DFT results

| crystal | symmetry | system | method | remark | result |
|---|---|---|---|---|---|
| amorphous HfO$_2$ with 6.7×10¹⁴ OH/cm² | - | reaction Si(nBu)(OH)3 → Si(nBu)(OH)2* + OH* (Si(nBu)(OH)3 = butyltrihydroxysilane), 1.19 nm² of surface per supercell | ωB97M-V//r²SCAN+rVV10 | not checked against measurements; one patch of a glass that a learned potential made; other bonds change too | reaction energy (from the separated reactants to the adsorbed products) -1.21 eV |
| clean W(110) surface | - | reaction Hf(MeCp)2Me(OMe) → C14H19HfO* + H* (by C-H scission; Hf(MeCp)2Me(OMe) = methoxo(methyl)bis(methylcyclopentadienyl)hafnium) at a full inhibitor layer of bis(dimethylamino)dimethylsilane (bound by SiMe2(NMe2)2 → SiC4H12N* + C2H6N*; 1.3 per nm²), 10 Pa gas pressure, 1.48 nm² cell | transition-state theory on r²SCAN+rVV10 | not checked against measurements; the inhibitors move aside, over an unknown barrier; with estimated vibrations | Arrhenius activation energy of the reaction from the adsorbed state (250 °C) 1.03 eV; log10 of the prefactor of the reaction from the adsorbed state in s⁻¹ (250 °C) 10.7; log10 of the rate constant of the reaction from the adsorbed state in s⁻¹ (250 °C) 0.8; log10 of the reverse rate constant in s⁻¹ (250 °C) 2.7; log10 of the reaction probability per collision (250 °C) -11.4 |
| intermediate IM2 in the attack of HF on Si(CH$_3$)(NH$_2$)$_2$-NHSiH$_3$ (a molecular model of SiCN) leading to Si–N cleavage in water | - | 3 further explicit waters, etchant at 1 mol/L, associative path; at this point: adduct | ωB97M-V/SMD//B3LYP-D4 | - | Si-N Wiberg bond order (bond to the leaving group) 0.76; intrinsic atomic orbital charge on the central Si 1.66 e; intrinsic atomic orbital charge on the leaving N -1.17 e; Si-O Wiberg bond order (new bond) 0.53 |
| third TS in the Si-O bond-breaking reaction between OH⁻(aq) and the SiO$_2$ model cluster SiF$_3$-OSi(OSiH$_3$)$_3$ | - | 3 further explicit waters, etchant at 1 mol/L, associative path; at this point: Si-O breaks and 3 H transfers | ωB97M-V/SMD//B3LYP-D4 | - | Si-O Wiberg bond order (bond to the leaving group) 0.44; intrinsic atomic orbital charge on the central Si 1.91 e; intrinsic atomic orbital charge on the leaving O -0.98 e |
| electron-impact ion-pair formation from gas-phase Mo(CO)(PF₃) producing Mo(PF₃)⁻ and CO⁺ | - | - | CCSD(T)//ωB97X-D3(BJ) | not checked against measurements; some of this molecule's thresholds have a large triples correction; a ground state's spin is unsure | thermochemical threshold energy at 0 K 14.71 eV |
| acetylacetone (enol) adsorbed on hydroxylated β-Ga2O3(010), with 5.8 terminal OH and 5.8 bridging OH per nm² | - | associative (non-dissociative) adsorption at 0.73 nm⁻² | rev-vdW-DF2//r²SCAN+rVV10 | not checked against measurements; at best metastable, as a reacted form is lower in r2SCAN+rVV10 | adsorption energy (negative if bound) -0.88 eV |
| Zr(NEtMe)4 adsorbed on Si(111), with one H on each top Si atom | - | associative (non-dissociative) adsorption at 0.65 nm⁻² | r²SCAN+rVV10 | - | deformation energy of the surface 0.01 eV; deformation energy of the adsorbate 0.06 eV; interaction energy of the deformed adsorbate and surface -0.68 eV; nonlocal dispersion term of the adsorption energy -0.56 eV |
| clean TiN(100) | - | reaction WF6 → WF5* + F* at a full inhibitor layer of butanethiol (bound by BuSH → C4H9S* + ½ H2; 5.6 per nm²), 10 Pa gas pressure, 1.78 nm² cell | transition-state theory on r²SCAN+rVV10 | not checked against measurements; an unconfirmed saddle; its electronic state is in doubt; other bonds change too; the inhibitors move aside, over an unknown barrier; the reference layer relaxed to a lower form; with estimated vibrations | Arrhenius activation energy of the reaction from the adsorbed state (400 °C) 1.40 eV; log10 of the prefactor of the reaction from the adsorbed state in s⁻¹ (400 °C) 10.9; log10 of the rate constant of the reaction from the adsorbed state in s⁻¹ (400 °C) 0.4; log10 of the forward rate per site in s⁻¹, ignoring the reverse reaction (400 °C) -8.6 |
| zinc-blende AlAs | - | K interstitial defect (K$_{\mathrm{i}}$) | HSE06 | a lower state may be missing; this method missed its lab check | highest stable charge 1 e; lowest stable charge 0.00 e |
| zinc-blende BP | F-43m | Si on P's site, charge -1 | r²SCAN | - | distance from Si to B (the 4 nearest B) 2.01 Å; stretching force constant between Si and B (the 4 nearest B) 9.9 eV/Å² |
| non-crystalline Ga-Zn oxide of metal composition Ga:Zn = 1:1 | - | O atom (bonded to 2 Ga and 2 Zn; to 2 Ga and 1 Zn without the defect; 2.44 Å from the defect) at an O vacancy holding two H (charge 0; as two H on metals; the missing O was bonded to 2 Ga and 1 Zn; nearest metals Ga at 1.8 Å, Zn at 1.9 Å, Ga at 2.2 Å, Zn at 3.2 Å and Ga at 3.2 Å) | HSE06 on r²SCAN geometries | such values missed their lab check; a learned potential made the glass | quadrupole coupling C_Q of ¹⁷O 2.18 MHz |
| Cu | Fm-3m | Ga on Cu's site at the 1/2⟨110⟩ edge dislocation, Burgers vector 1/2⟨110⟩, line along ⟨112⟩, glide plane (111), one defect per 8.7 Å of line | RPBE on PBEsol geometries | the same calculation in r2SCAN missed its lab check | binding energy to the dislocation (positive if they attract) 0.11 eV |
| two-atom system of uncharged Hf and Pb in free space | - | ΔE = E$_{pair}$ − ΣE_atom, lowest electronic state identified | scalar-relativistic MP2 | not checked against measurements; lacks spin-orbit coupling, which matters here | interaction energy (1.2 Å apart) 140.8 eV; interaction energy (1.3 Å apart) 93.47 eV; interaction energy (1.4 Å apart) 62.13 eV; interaction energy (1.5 Å apart) 41.03 eV; interaction energy (1.6 Å apart) 26.69 eV; interaction energy (1.8 Å apart) 10.16 eV |
| amorphous InGaZnO4 (cooled at 270 K/ps) | - | Ga atom (bonded to 4 O; to 5 O without the defect; 2.38 Å from the defect) at interstitial H (charge +1; as a hydroxyl; nearest metals Zn at 2.2 Å, Ga at 2.4 Å, Zn at 2.6 Å, Zn at 2.7 Å and In at 2.7 Å) | r²SCAN | such values missed their lab check; a learned potential made the glass; the sign means little, as η is near 1 | quadrupole coupling C_Q of ⁷¹Ga 16.5 MHz; field-gradient asymmetry η 0.93 |
| α-In2Se3-type monolayer of In2Se3 in its polar form | - | the polar form is taken with its fourfold metal below and sixfold above, in an applied vertical field D/ε0, positive upward, atoms held fixed, steps are vacuum above minus below, without the applied field's own drop | LDA | not checked against measurements | electrostatic potential step at 2 V/nm 434.3 mV |
| amorphous Ga-Zn oxide (Ga:Zn = 1:5) | - | O atom (bonded to 1 Ga and 3 Zn; 3.77 Å from the defect) at interstitial H (charge -1; as a hydroxyl; nearest metals Ga at 2.4 Å, Zn at 2.5 Å, Zn at 2.5 Å, Zn at 2.6 Å and Zn at 3.0 Å) | r²SCAN | such values missed their lab check; a learned potential made the glass; it may ionize in a larger cell; metals trap two of the electrons, and in HSE06 such forms are almost never as stable as charge +1; includes a lasting rearrangement of the glass | quadrupole coupling C_Q of ¹⁷O 1.79 MHz; field-gradient asymmetry η 0.86 |
| Si-terminated bare CoSi$_2$(111) surface (outermost trilayer Si-Co-Si) | - | N atom (bonded to 2 C and Hf, and to Si of the surface; one of 3 alike) of intact adsorbed HfCp(NMe2)3, adsorption density 0.91 nm⁻² | RPBE ΔSCF on r²SCAN+rVV10 geometries | not checked against measurements | core-level N 1s binding-energy shift (relative to N bonded to 2 C and Hf in gaseous HfCp(NMe2)3, after adding the adsorbate-free surface's work function) 1.53 eV |
| amorphous In-Zn oxide (In:Zn = 1:1) | - | O atom (bonded to 1 In and 3 Zn; 3.34 Å from the defect) at an O vacancy (charge 0; the missing O was bonded to 1 In and 3 Zn; nearest metals Zn at 1.4 Å, Zn at 1.8 Å, Zn at 1.9 Å, In at 2.3 Å and Zn at 3.0 Å) | r²SCAN | such values missed their lab check; a learned potential made the glass | quadrupole coupling C_Q of ¹⁷O 2.07 MHz; field-gradient asymmetry η 0.37 |
| reaction AlH(acac)* → Al(acac)* + H* on Ni(111) | - | acac: acetylacetonate | rev-vdW-DF2 | this method missed its lab check | activation barrier from the adsorbed reactant 0.03 eV |
| α-cristobalite SiO2(101) with 4.9 single silanols per nm² | - | reaction O-Sn(NMe2)3* + O3 → O-Sn(NMe2)2(NMeCH2-OOOH)* (oxidant's insertion; following O-H* + Sn(NMe2)4 → O-Sn(NMe2)3* + HNMe2; the grafted Sn is bonded to one O of the surface), 1.63 nm² cell | rev-vdW-DF2//r²SCAN+rVV10 | not checked against measurements; a higher saddle may lie on the way; a lower path may exist; an electron probably moves on adsorption; one determinant describes ozone poorly; the surface has already gained unpaired spins | activation barrier (from the adsorbed state) 0.40 eV; overall barrier (largest rise from any state to a later one) 0.40 eV |
| amorphous In-Ga oxide (In:Ga = 3:1) | - | O atom (neighbours In at 2.09 Å (which has 5 O), In at 2.15 Å (6 O), Ga at 2.16 Å (5 O), In at 2.38 Å (6 O)), defect-free, quenched sample 4, 1 eV broadening, energy scale calibrated to ZnO's measured peak | r²SCAN with half a core hole | such values missed their lab check; a learned potential made the glass | onset of the O K-edge absorption (where the cross-section reaches 0.25 Mb) 531.31 eV; centroid of the O K-edge absorption (over 528 to 548 eV) 538.32 eV; peak energy of the O K-edge absorption (1st of 2 peaks) 533.2 eV; peak energy of the O K-edge absorption (2nd of 2 peaks) 538.5 eV |
| O vacancy decorated with 2 H atoms near the amorphous HfO$_2$/amorphous In$_2$O$_3$ interface | - | depth in a-In$_2$O$_3$ = 6.5 Å, relative to interface 1 | HISS | one site in one model; one charge is only metastable; the glass itself may hold the carrier; the passivant doesn't stay bonded at the defect; a nearby site is lower; a lower state of another sort isn't counted; includes a wider rearrangement of the stack; an unsure charge correction; the same calculation in HSE06 missed its lab check | transition level above valence band of amorphous In2O3 (+4/+2) 3.68 eV |
| fluorinated α-Al2O3(0001), with 15.3 bridging F per nm² | - | recoil ejection of F from the surface, outermost F atom with 2 F-Al bonds to the surface, recoil along the outward surface normal, 1.37 nm² cell, 0 K | r²SCAN | - | mean length of its F-Al bonds to the surface (before the kick) 1.80 Å; Bader charge of the kicked F (before the kick) -0.86 e; mean Bader charge of the Al bonded to it (before the kick) 2.52 e |
| Sc-substituted wurtzite AlN (16.7% cation-site substitution) | - | single-domain (0001) epitaxial film, -1% biaxial strain, alloy modeled by one Al$_{40}$Sc$_8$N$_{48}$ SQS | r²SCAN+rVV10 | not checked against measurements | elastic constant C11 366 GPa; elastic constant C12 158 GPa; elastic constant C13 128 GPa; elastic constant C33 313 GPa; elastic constant C44 105 GPa |
| bromine-assisted abstraction BH$_3$* + Br* → BH$_2$* + HBr* on Mo(110) precovered with 6.2 Br per nm² | - | slab area 1.12 × 10⁻¹⁴ cm² per cell | rev-vdW-DF2 | this method missed its lab check on clean surfaces' barriers; the barrier may be too high, as the path starts above the reactants' lowest state | activation barrier from the separately adsorbed reactants 2.67 eV; reverse activation barrier from the separately adsorbed products 0.74 eV |
| amorphous InGaZnO_x (In/Ga/Zn molar ratio 1/1/2) | - | Ga atom (bonded to 4 O; 3.90 Å from the defect) at interstitial H (charge -1; as H on metal; nearest metals Zn at 1.7 Å, In at 1.9 Å, Zn at 2.7 Å, Ga at 2.9 Å and Zn at 3.4 Å) | HSE06 on r²SCAN geometries | such values missed their lab check; a learned potential made the glass; usually not the lowest form at this charge; includes a lasting rearrangement of the glass | quadrupole coupling C_Q of ⁷¹Ga 15.5 MHz |
| clean (101)-oriented anatase-type TiO$_2$ surface | - | surface Ti atom (bonded to 6 O; 1.4 Å below the surface's top heavy atom; one of 6 alike) | HSE06 ΔSCF on r²SCAN+rVV10 geometries | less sure for a transition metal in a compound | core-level Ti 2p3/2 binding-energy shift (relative to the substrate's own line) 0.00 eV |
| polar dissociation of an isolated MoClBr molecule to MoBr⁺ and Cl⁻ by electron impact | - | - | r²SCAN-D4//ωB97X-D3(BJ) | not checked against measurements | thermochemical threshold energy at 0 K 8.61 eV |
| one Ne atom on free-standing monolayer h-BN with a triangular nine-atom hole (six B and three N) whose 9 rim atoms each carry one H | - | translocation transition state | r²SCAN+rVV10 | - | distance from the sheet's mid-plane 0.01 Å; lateral distance from the defect's centre 0.42 Å; Bader charge of Ne -0.01 e; shortest distance from the guest Ne to the sheet's H 2.35 Å; shortest distance from the guest Ne to the sheet's N 3.07 Å; widening of the opening (mean in-plane move of the nearest atoms away from the guest) 0.02 Å |
| (0001) face of ruthenium with 25% of its hcp hollows filled by oxygen in a 2×2 superstructure | - | reacted O2 (split into 2 × O (on Ru)), adsorption density 0.99 nm⁻² | r²SCAN on r²SCAN+rVV10 geometries | other products may be lower | work function with the adsorbate 5.60 eV |
| +2 charge state of the peroxide created when holes self-trap in amorphous 10:1:1 In-Ga-Zn oxide | - | charge +2, as a peroxide ion, with O bonded to Zn at 1.93 Å, In at 2.23 Å, and O bonded to In at 2.19 Å, In at 2.31 Å | r²SCAN | a learned potential made the glass; the holes would rather be in the valence band | O-O bond length 1.488 Å; highest harmonic wavenumber of the defect's atoms, with the host held 847 cm-1; mean Bader charge of that O -0.70 e |
| YNiGe$_3$ | Cmmm, No. 65 | r2SCAN-optimized geometry with lattice parameters a < c < b | LAK | - | ballistic conductance per area (across the (111) plane) 0.392 ×10¹⁵ S/m² |